DFT results

Ni2CuAl5 (space group R3m), neutral Al vacancy (site 2 of 5), 32-atom cell, from the pure elements by MACE-MPA-0 (machine-learned potential) -> ΔEf 0.71 eV
ordered TiVGe₀.₅Si₀.₅ (space group P4mm), neutral Ge-site vacancy (v_Ge), 24-site supercell, all Δμ = 0 relative to the elemental phases by PBEsol -> ΔEf 4.02 eV
Pt₂PdF₉ (space group P321), neutral F-site vacancy (VF) (next to 2 Pt), 36-site supercell, all Δμ = 0 relative to the elemental phases by HSE06 (remark: doubtful: it includes the strain energy of another functional's geometry) -> ΔEf 1.41 eV
Ti₉VSi₆ (space group P312), neutral interstitial Ti (Tiᵢ), 32-site supercell, all Δμ = 0 relative to the elemental phases by r2SCAN -> ΔEf 2.64 eV
ordered Ta₀.₅Nb₀.₅O₂ (space group I4₁), neutral O-site vacancy (VO) (site 4 of 4), 24-site supercell, all Δμ = 0 relative to the elemental phases by r2SCAN -> ΔEf 6.31 eV
Ag₄SnSe₅ (space group I4/m), neutral antisite Ag on the Sn sublattice (AgSn), 40-site supercell, all Δμ = 0 relative to the elemental phases by HSE06 (remark: doubtful: it includes the strain energy of another functional's geometry) -> ΔEf 1.65 eV
AuO (space group C2/c), neutral O-site vacancy (VO), 32-site supercell, μ_O at the O-rich limit by r2SCAN -> ΔEf 1.70 eV
Ba2AuN2 (space group P-1), neutral N vacancy, 30-atom cell, from the pure elements by PBEsol -> ΔEf 1.00 eV
ordered TaW₀.₇₅Mo₀.₂₅ (space group Pmmm), neutral Ta-site vacancy (VTa) (next to 8 W), 32-site supercell, all Δμ = 0 relative to the elemental phases by PET-OMat-S (machine-learned potential) -> ΔEf 4.84 eV
Rb₂AgCl₇ (space group C2/m), neutral Cl-site vacancy (VCl) (next to 2 Cl), 40-site supercell, all Δμ = 0 relative to the elemental phases by r2SCAN+rVV10 -> ΔEf 1.08 eV
cesium nickel bromide (CsNiBr₃) (space group P6₃/mmc), neutral Ni-site vacancy (VNi), 30-site supercell, all Δμ = 0 relative to the elemental phases by PET-OMat-S (machine-learned potential) -> ΔEf 1.34 eV
ordered In₀.₂₅Ga₀.₂₅Al₀.₅P (space group Pmm2), neutral antisite In on the Al sublattice (InAl), 64-site supercell, all Δμ = 0 relative to the elemental phases by r2SCAN+D3(BJ)-ATM -> ΔEf 0.81 eV
Sr₂CuSi (space group R3m), neutral H interstitial (Hᵢ), 28-site supercell, all Δμ = 0 relative to the elemental phases by PBEsol -> ΔEf -0.48 eV
Y₈CoIn₃ (space group P6₃mc), neutral interstitial Y (Yᵢ), 24-site supercell, all Δμ = 0 relative to the elemental phases by HSE06 (remark: doubtful: it includes the strain energy of another functional's geometry) -> ΔEf 3.69 eV
Hf₄Ti₂CN₅ (space group P3m1), neutral Hf-site vacancy (VHf) (site 4 of 4), 48-site supercell, all Δμ = 0 relative to the elemental phases by SOGGA -> ΔEf 6.06 eV
AgCr₄AlS₈ (space group F-43m), neutral interstitial Ag (Agᵢ), 28-site supercell, all Δμ = 0 relative to the elemental phases by HSE06 (remark: not the ground state; doubtful: it includes the strain energy of another functional's geometry) -> ΔEf 2.55 eV